First-principles data

With HSE06 hybrid DFT, we obtain for In4AlP4Sb [Imm2, no. 44] (uniaxial [010] strain of +1.5%) a theoretical direct gap E_g,dir of 0.991 eV, an E(ε) − E(0) of 1.683 meV atom⁻¹ and a uniaxial stress (+ tensile, − compressive) of 1.367 GPa.

With r²SCAN+D3(BJ), we obtain for Al3P2As [Imm2] (+0.8% biaxial strain in the (001) plane) a theoretical direct gap E_g,dir of 1.955 eV.

Calculations on BaSrCaB2O6 [Cm, no. 8] with HISS yield a theoretical direct gap E_g,dir of 6.556 eV.

With DFT-LDA, we obtain for ScGaAl2N4 [Pm, no. 6] (at 4 GPa) a theoretical direct gap E_g,dir of 3.229 eV.